Simulation summary

the gas-phase dissociative electron attachment e⁻ + GeCl3(OEt) → GeCl2(OEt)⁻ + Cl / ωB97M-V//ωB97X-D3(BJ) (remark: not checked against measurements) / thermochemical onset at 0 K 0.31 eV
gas-phase EI fragmentation SnBr<sub>2</sub> + e⁻ → [SnBr]⁺ + Br + 2e⁻ / CCSD(T)//ωB97X-D3(BJ) (remark: not checked against measurements) / thermochemical onset at 0 K 10.39 eV
dissociative electron attachment to gas-phase AlF<sub>2</sub>Cl yielding F⁻ and AlFCl / B2GP-PLYP-D3(BJ)//ωB97X-D3(BJ) (remark: not checked against measurements) / thermochemical onset at 0 K 3.22 eV
gas-phase EI fragmentation CoH(CO)<sub>3</sub> + e⁻ → [Co(CO)<sub>3</sub>]⁺ + H + 2e⁻ / B2GP-PLYP-D3(BJ)//ωB97X-D3(BJ) (remark: not checked against measurements) / thermochemical onset at 0 K 10.46 eV
gas-phase dissociative ionization e⁻ + AlH(NMe3) → Al(NMe3) + H⁺ + 2 e⁻ / PBE0-D3(BJ)//ωB97X-D3(BJ) (remark: not checked against measurements) / thermochemical onset at 0 K 16.56 eV
gas-phase DEA channel AlH<sub>3</sub>(AsH<sub>3</sub>) + e⁻ → AlH<sub>3</sub>⁻ + AsH<sub>3</sub> / B2GP-PLYP-D3(BJ)//ωB97X-D3(BJ) (remark: not checked against measurements) / thermochemical onset at 0 K 0.20 eV
gas-phase dissociative electron attachment e⁻ + Ru(NMe2)2 → Ru(NMe2)⁻ + NMe2 / r2SCAN-D4//ωB97X-D3(BJ) (remark: not checked against measurements) / thermochemical onset at 0 K 2.21 eV
gas-phase dissociative electron attachment e⁻ + Mn(MeCp)(CO)3 → Mn(CO)3⁻ + MeCp / r2SCAN-D4//ωB97X-D3(BJ) (remark: not checked against measurements; the double hybrid and the other functionals disagree; a ground state's spin is unsure) / thermochemical onset at 0 K 3.14 eV
gas-phase dissociative ionization e⁻ + Si(OEt)3 → Si(OEt)2⁺ + OEt + 2 e⁻ / PBE0-D3(BJ)//ωB97X-D3(BJ) (remark: not checked against measurements; a structure keeps a stray imaginary mode) / thermochemical onset at 0 K 10.91 eV
gas-phase dissociative ionization e⁻ + iPrCp → C8H10⁺ (SMILES CC(C)C1=CC=C[C]1) (rearranged) + H + 2 e⁻, parent molecule: isopropylcyclopentadienyl radical / CCSD(T)//ωB97X-D3(BJ) (remark: not checked against measurements) / thermochemical onset at 0 K 12.11 eV
gas-phase electron-impact dissociative ionization e + SiF(NH<sub>2</sub>)<sub>3</sub> → SiF(NH<sub>2</sub>)<sub>2</sub>⁺ + NH<sub>2</sub> + 2e / PBE0-D3(BJ)//ωB97X-D3(BJ) (remark: not checked against measurements) / thermochemical onset at 0 K 11.11 eV
dissociative electron attachment to gas-phase AlH<sub>2</sub>Br yielding Br⁻ and AlH<sub>2</sub> / ωB97M-V//ωB97X-D3(BJ) (remark: not checked against measurements) / thermochemical onset at 0 K 1.20 eV
gas-phase dissociative ionization e⁻ + AlCl2(Me-amd) → AlCl(Me-amd)⁺ + Cl + 2 e⁻, Me-amd: N,N'-dimethylacetamidinato / B2GP-PLYP-D3(BJ)//ωB97X-D3(BJ) (remark: not checked against measurements) / thermochemical onset at 0 K 10.81 eV
gas-phase ion-pair formation e⁻ + Si(OMe)3(OiPr) → Si(OMe)2(OiPr)⁺ + OCH3⁻ + e⁻ / B2GP-PLYP-D3(BJ)//ωB97X-D3(BJ) (remark: not checked against measurements) / thermochemical onset at 0 K 9.63 eV
gas-phase dissociative electron attachment e⁻ + NMe2Pr → nPr + NMe2⁻, parent molecule: N,N-dimethylpropylamine / ωB97M-V//ωB97X-D3(BJ) (remark: not checked against measurements) / thermochemical onset at 0 K 2.81 eV
gas-phase dissociative electron attachment e⁻ + RhCp(CO)(N2) → RhCp(CO)⁻ + N2 / B2GP-PLYP-D3(BJ)//ωB97X-D3(BJ) (remark: not checked against measurements) / thermochemical onset at 0 K -0.43 eV